Calculated properties

A surface Ni atom (bonded to 4 Si, and to O of the adsorbate; 0.1 Å above the adsorbate-free surface's top heavy atom) beside intact adsorbed RuO4 on clean NiSi(010) slab (Miller indices referred to the Pnma cell with b shortest) (coverage 0.89 per nm²) was studied in r2SCAN+rVV10 (remark: the thin slab distorts; the surface is metastable, as it has a lower form; partly dissociated, with a bond stretched by over 18%; at best metastable, as a reacted form is lower), where its smallest bond length d(Ni–Si) equals 2.23 Å, its Ni-Si bond length (max) equals 2.38 Å and its bond length between surface Ni and adsorbate O equals 1.84 Å.